Calculated properties

Within PBEsol, a (110)-oriented surface of tetragonal CoPdNi2 in P4/mmm, tetragonal (film thickness 9.1 Å) is found to have a magnetic moment per atom of 0.88 μ_B/atom.

Within PBEsol, tetragonal La4Sn2O in I4/mmm, tetragonal is found to have a volume per atom of 28.6 Å3/atom.

tetragonal TaRuCu2 in I4/mmm, tetragonal was studied in PET-MAD-S 1.6 (machine-learned potential), where its minimum optical phonon frequency ω_min at the Γ point (imaginary modes negative) equals 132.6 cm⁻¹.

Neutral C in an interstitial position in tetragonal AgSn2 in I4/mmm, tetragonal (27 atoms per supercell) was studied in r2SCAN+SOC, where its D(E) averaged from about 0.4 eV below to about 0.4 eV above EF equals 0.382 states/eV per atom.

A (010)-oriented surface of orthorhombic SrPb4Se5 in Immm, orthorhombic (film thickness 12.2 Å) was studied in PET-OMAD-S (machine-learned potential), where its surface energy γ equals 0.23 J/m^2.

A neutral Si monovacancy (site 2 of 2) in orthorhombic ZrSi3O8 in Cmmm, orthorhombic (24 atoms per supercell) was studied in PBEsol (remark: doubtful: the moment doesn't fit the electron count, so bands are partly filled on this k-mesh), where its net magnetic moment of the simulation cell (spin only) equals 2.304 μ_B and its maximum site-projected spin moment equals 0.586 μ_B.

cubic ScRuNiZn in F-43m, cubic was studied in BLYP (remark: doubtful: it includes the strain energy of another functional's geometry), where its E_f equals -0.33 eV per atom.

S at the Te position (next to 3 Cu and 1 Sn) in monoclinic Cu2SnTe3 in Cm, monoclinic (on 1 of 15 sublattice sites) was studied in PBEsol, where its substitution energy equals -0.40 eV.

rhombohedral Ba2AuP in R-3m, rhombohedral was studied in WC, where its electron effective mass m* equals 0.31 m_e.

Within HSE06, triclinic Ge5Si5C2 in P1, triclinic is found to have a D(E) averaged from about 0.4 eV below to about 0.4 eV above EF of 0.065 states/eV per atom.

Within PBEsol, a (100)-oriented surface of tetragonal ZrVAg in P4/nmm, tetragonal (film thickness 10.7 Å) is found to have a workfunction of 3.74 eV.

Ge at the Al position (next to 6 Al and 6 Ti) in r-TiAl2 (on 1 of 16 sublattice sites) was studied in PBEsol, where its D(E) averaged from about 0.4 eV below to about 0.4 eV above EF equals 0.476 states/eV per atom.

orthorhombic Be8HfZr3 in Fmmm, orthorhombic was studied in PET-OMAD-S (machine-learned potential), where its bulk modulus B0 equals 105 GPa.

Within HISS, tetragonal Ca4Au5In in P4/mmm, tetragonal is found to have a D(E) averaged from about 0.2 eV below to about 0.2 eV above EF of 0.454 states/eV per atom.

triclinic BaSrCu2O3 in P-1, triclinic was studied in r2SCANh (remark: doubtful: it includes the strain energy of another functional's geometry), where its E_mix (ref. Ba2Cu2O3 and Sr2Cu2O3, both C2/m) equals 11.08 meV per atom.

Within Stillinger-Weber (force field), orthorhombic Cd5S3Te2 in Imm2, orthorhombic is found to have a volume per atom of 28.2 Å3/atom.